Calculations on an O atom (bonded to 1 Ga and 2 Zn; to 1 Ga and 3 Zn without the defect; 2.81 Å from the defect) at an O vacancy holding two H (charge 0; as two H on metals; the missing O was bonded to 3 In and 1 Zn; nearest metals In at 2.1 Å, In at 2.3 Å, Zn at 2.3 Å, In at 2.4 Å and Zn at 2.9 Å) in InGaZnO<sub>4</sub> (amorphous) with DFT (r2SCAN) (remark: such values missed their lab check; a learned potential made the glass; includes a lasting rearrangement of the glass) yield a NQCC C_Q for ¹⁷O of 4.21 MHz and a quadrupolar asymmetry of 0.83.